| compound | system | method | remark | initial-state O 1s binding-energy shift (relative to its element's mean in the defect-free film) [eV] | initial-state O 1s binding-energy shift (relative to the same atom without the defect) [eV] |
|---|---|---|---|---|---|
| melt-quenched amorphous InGaZnO4 (quench rate 270 K/ps) | O atom (bonded to 1 Ga and 2 Zn; 2.77 Å from the defect) at an O vacancy (charge +2; the missing O was bonded to 1 In, 1 Ga and 1 Zn; nearest metals Zn at 2.0 Å, In at 2.3 Å, Ga at 2.5 Å, Zn at 3.1 Å and In at 3.3 Å) | r²SCAN | not checked against measurements; a learned potential made the glass; without the cell's charged background, about 0.2 eV higher per unit of positive charge; with the core hole its sign may differ | 0.00 | 0.16 |
| amorphous InGaZnO_x (In/Ga/Zn molar ratio 2/1/3) | O atom (bonded to 1 In, 1 Ga and 1 Zn; 3.61 Å from the defect) at an O vacancy holding two H (charge +2; as one H on metal and a hydroxyl; the missing O was bonded to 1 In and 3 Zn; nearest metals Zn at 1.7 Å, Zn at 2.2 Å, Zn at 2.2 Å, In at 2.5 Å and Zn at 3.0 Å) | r²SCAN | not checked against measurements; a learned potential made the glass; without the cell's charged background, about 0.2 eV higher per unit of positive charge; with the core hole its sign may differ | 0.33 | 0.02 |
| a-Ga-Zn-O (cation ratio Ga:Zn = 1:5) | O atom (bonded to 4 Zn; 2.79 Å from the defect) at an O vacancy holding one H (charge -1; as H on metal; the missing O was bonded to 1 Ga and 3 Zn; nearest metals Zn at 1.4 Å, Zn at 1.9 Å, Zn at 2.0 Å, Ga at 2.3 Å and Zn at 3.3 Å) | r²SCAN | not checked against measurements; a learned potential made the glass; it may ionize in a larger cell; metals trap two of the electrons, and in HSE06 such forms are almost never as stable as charge +1; without the cell's charged background, about 0.2 eV higher per unit of positive charge; with the core hole its sign may differ | 0.28 | -0.04 |
| amorphous InGaZnO_x (In/Ga/Zn molar ratio 1/1/2) | O atom (bonded to 2 In, 1 Ga and 1 Zn; 2.68 Å from the defect) at interstitial H (charge +1; as a hydroxyl; nearest metals Ga at 2.3 Å, Zn at 2.4 Å, Zn at 2.5 Å, Zn at 2.6 Å and In at 3.1 Å) | r²SCAN | not checked against measurements; a learned potential made the glass; without the cell's charged background, about 0.2 eV higher per unit of positive charge; with the core hole its sign may differ | 0.16 | 0.08 |